Within DFT (r2SCAN), KH2AsO4 (I-42d) is found to have an average electron effective mass of 0.54 m₀.
Eu₃(BO₃)₂ (C2/c, monoclinic) was studied in DFT (r2SCAN), where its average electron effective mass equals 0.72 m₀.
Within DFT (r2SCAN), potassium hexafluoroaurate (KAuF₆) (R-3m, rhombohedral) is found to have an average electron effective mass of 3.70 m₀.
Within r2SCAN+rVV10, Zr3IBr7 (P3m1) is found to have an average electron effective mass of 2.50 m₀.